Simulation summary

ZnO (P63mc) with Ti on 6.25% of the Zn sites (2.6×10²¹ cm⁻³), periodic array of neutral dopants, at the undoped r2SCAN lattice, no spin-orbit coupling by TASK on r2SCAN geometries (remark: not checked against measurements; dopant states pin the Fermi level, so the carrier count is an estimate) → share of the conduction band edge on Ti 1.6 %, spin splitting of the conduction band edge (minority minus majority) 0.087 eV